Computed values

Formula; Space group; Case; Theory; Surface energy per unit area [J m⁻²]
(10-10)-oriented Na3As-type lithium phosphide surface; -; terminated by a half-occupied layer of Li, with Li2P beneath; DFT-r2SCAN; 0.56
(100)-oriented FePdTeO6 surface; No. 102; O-terminated, with 2 O beneath; DFT-r2SCAN; 1.05
(101)-oriented Nb8Ru surface; No. 139; terminated by a half-occupied layer of Nb2Ru, with 3 Nb beneath; DFT-r2SCAN; 2.72
SrCaSe2; R-3m; (10-14) surface, ending in SrCaSe2 over SrCaSe2; r2SCAN+rVV10; 0.53
Ca2NiSn2; C2/m; (20-1) surface, ending in Ca over Ca and Sn; DFT-r2SCAN; 0.59
Cd4SeS3; R3m; (11-20) surface, ending in Cd4SeS3 over Cd4SeS3; r2SCAN+rVV10; 0.54
(010)-oriented Cu2AuGa surface; No. 59; terminated by a half-occupied layer of Cu, with AuGa beneath; DFT-r2SCAN; 1.11
(10-11)-oriented YMn6Ge6 surface; No. 191; terminated by 2 Ge, with 3 Mn beneath; DFT-r2SCAN; 1.35
(130)-oriented Cu3Sn surface; No. 63; terminated by a half-occupied layer of Sn, with 2 Cu, Cu, Cu and 2 Cu beneath; DFT-r2SCAN; 1.09
MnFeGe; Pmmn; (010) surface, ending in MnFeGe over MnFeGe; DFT-r2SCAN; 1.72
(110)-oriented CsCl-type MgRh surface; No. 221; MgRh-terminated, with MgRh beneath; DFT-r2SCAN; 1.71
Sc2Pt; Pnma; (100) surface, ending in Sc over Sc and Pt; DFT-r2SCAN; 1.50
(100)-oriented Mg6Bi2PN surface; No. 225; terminated by a half-occupied layer of Bi, with Mg beneath; DFT-r2SCAN; 0.99
Ca2Ta2O7 (calcium pyrotantalate); No. 36; (110) facet, CaO-terminated, with O beneath; DFT-r2SCAN; 1.23
(102)-oriented Ba2ErCl7 surface; No. 14; terminated by 2 Cl, with Cl beneath; r2SCAN+rVV10; 0.34
(20-1)-oriented GeSi2As3 surface; No. 12; As-terminated, with 2 As beneath; r2SCAN+rVV10; 0.15
Li2ZnSiO4 (lithium zinc silicate); No. 14; (021) facet, terminated by 2 Li, with 2 O beneath; DFT-r2SCAN; 0.87
(211)-oriented spinel tin nitride surface; No. 227; terminated by a half-occupied layer of Sn2N4, with N beneath; DFT-r2SCAN; 1.68
(010)-oriented Ba5P9 surface; No. 43; Ba-terminated, with 2 P beneath; r2SCAN+rVV10; 0.65
(100)-oriented YCr6Ge6 surface; No. 38; terminated by a half-occupied layer of YGe2, with 3 Cr beneath; DFT-r2SCAN; 1.53
ErNiGa; Pnma; (100) surface, ending in Er over Ga; DFT-r2SCAN; 1.57
(010)-oriented YCoSi2 surface; No. 63; Si-terminated, with Y beneath; DFT-r2SCAN; 1.82
(100)-oriented LaPd2Ge surface; No. 62; La-terminated, with Ge beneath; DFT-r2SCAN; 1.14
(10-10)-oriented PrPdSn surface; No. 189; Pr-terminated, with Pd beneath; DFT-r2SCAN; 1.20
(100)-oriented Mg3RhPd2 surface; No. 123; terminated by a half-occupied layer of Mg, with RhPd2 beneath; DFT-r2SCAN; 1.73
(010)-oriented Ta3S2 surface; No. 39; S-terminated, with Ta beneath; DFT-r2SCAN; 0.22
(001)-oriented YCI surface; No. 12; I-terminated, with Y beneath; r2SCAN+rVV10; 0.12
(001)-oriented YIrGe2 surface; No. 71; terminated by a half-occupied layer of Y, with 2 Ge beneath; DFT-r2SCAN; 1.32
LaMgB3O7; Cmme; (010) surface, ending in half a plane of LaO over BO; DFT-r2SCAN; 1.57
NiWO4; P2/c; (011) surface, ending in O over Ni; r2SCAN+U; 1.00
(103)-oriented Ag2Zn surface; No. 139; Ag2Zn-terminated, with Ag2Zn beneath; DFT-r2SCAN; 0.94
(10-11)-oriented CdCl2-type nickel iodide surface; -; I-terminated, with Ni beneath; r2SCAN+U+rVV10; 0.33